r²SCAN predicts that ScNi₄Sn₆ (space group I4̄2m, no. 121) has a resistivity times mean free path along worst axis of 30.7 ×10⁻¹⁶ Ω m².

r2SCAN+rVV10 predicts that BaAg₂SbTe₄ (space group I222, no. 23) has a resistivity times mean free path along worst axis of 51.6 ×10⁻¹⁶ Ω m².

r2SCAN+rVV10 predicts that Sr₂Ge₂Sb (space group P4/mbm, no. 127) has a resistivity times mean free path along worst axis of 37.1 ×10⁻¹⁶ Ω m².

r²SCAN gives Ca₃Ag₄In₇ (space group C2/m, no. 12) a resistivity times mean free path along worst axis of 25.4 ×10⁻¹⁶ Ω m².

r²SCAN predicts that HoTiGe (space group P4/nmm, no. 129) has a resistivity times mean free path along worst axis of 67.0 ×10⁻¹⁶ Ω m² and a spin polarisation of current of -13 %.

r²SCAN predicts that Dy₂PtAl₆Si₄ (space group R3̄m, no. 166) has a resistivity times mean free path along worst axis of 86.6 ×10⁻¹⁶ Ω m².

r²SCAN gives Cr₄InGeC₂ (space group P6̄m2, no. 187) a resistivity times mean free path along worst axis of 76.0 ×10⁻¹⁶ Ω m² and a spin polarisation of current of -2 %.

r²SCAN predicts that Mg₈Pt₂Zn (space group Immm, no. 71) has a resistivity times mean free path along worst axis of 17.5 ×10⁻¹⁶ Ω m².

r²SCAN predicts that EuIrGa₂ (space group Cmcm, no. 63) has a resistivity times mean free path along worst axis of 28.5 ×10⁻¹⁶ Ω m² and a spin polarisation of current of -32 %.

r²SCAN gives HoPtGe₂ (space group Immm, no. 71) a resistivity times mean free path along worst axis of 45.5 ×10⁻¹⁶ Ω m².

r²SCAN predicts that Sc₆Ge₂AsTe₃ (space group C2/m, no. 12) has a resistivity times mean free path along worst axis of 42.9 ×10⁻¹⁶ Ω m².

r²SCAN predicts that YCoNiGe₂ (space group I4̄m2, no. 119) has a resistivity times mean free path along worst axis of 16.0 ×10⁻¹⁶ Ω m² and a spin polarisation of current of 34 %.

r2SCAN+rVV10 predicts that TaSe₂ (space group C2/m, no. 12) has a resistivity times mean free path along worst axis of 72.5 ×10⁻¹⁶ Ω m².

r²SCAN gives Mn₃Ni₂Pt₃ (space group Immm, no. 71) a resistivity times mean free path along worst axis of 51.0 ×10⁻¹⁶ Ω m².

r²SCAN gives CaLa₂Rh₄Sn₃ (space group P4̄m2, no. 115) a resistivity times mean free path along worst axis of 35.0 ×10⁻¹⁶ Ω m².

r²SCAN predicts that Y9In3C2 (space group P-3m1) has a resistivity times mean free path along worst axis of 73.7 ×10⁻¹⁶ Ω m².

r²SCAN gives Sr2Pt4Sn3Ge (space group P-4m2) a resistivity times mean free path along worst axis of 56.2 ×10⁻¹⁶ Ω m².

r²SCAN predicts that Cu₂GaSeS₂ (space group Cc, no. 9) has a resistivity times mean free path along worst axis of 34.8 ×10⁻¹⁶ Ω m².

r²SCAN gives YAuAl (space group P6̄2m, no. 189) a resistivity times mean free path along worst axis of 28.0 ×10⁻¹⁶ Ω m².

r²SCAN gives Sr₂RuN₃ (space group C2/c, no. 15) a resistivity times mean free path along worst axis of 80.4 ×10⁻¹⁶ Ω m².

r2SCAN+rVV10 gives Ta2VTe6 (space group C2/m) a resistivity times mean free path along worst axis of 148 ×10⁻¹⁶ Ω m².

r²SCAN gives Sc3AuAl3Ge2 (space group P-62m) a resistivity times mean free path along worst axis of 37.9 ×10⁻¹⁶ Ω m².

r²SCAN gives PtAg₂Zn₃ (space group Cmmm, no. 65) a resistivity times mean free path along worst axis of 10.5 ×10⁻¹⁶ Ω m².

r²SCAN predicts that Au₃Zn (R2) has a resistivity times mean free path along worst axis of 21.2 ×10⁻¹⁶ Ω m².